Calculations on La₁₂Co₆Ga in #204 with DFT-r2SCAN yield an enthalpy of formation of -0.06 eV atom⁻¹.